{"compound": "a 6-atom Fe cluster on monolayer MoTe2", "system": "lowest form found, unreacted with the surface", "method": "r²SCAN+rVV10", "remark": "this method missed its lab check; a larger cell may hold a lower, longer shape; rests on an intact structure that is metastable against reacting with the surface", "energy to split into adsorbed clusters of 4 and 2 atoms [eV]": 2.23, "energy to split into adsorbed clusters of 3 and 3 atoms [eV]": 1.53}